1. 4H-SiC [P63mc], In on C's site, 4H polytype, hexagonal (h) C site, charge +1, 2 unpaired electrons: r²SCAN on-site force constant of In (softest direction) 16.7 eV/Å², on-site force constant of In (intermediate direction) 16.7 eV/Å², on-site force constant of In (stiffest direction) 24.4 eV/Å²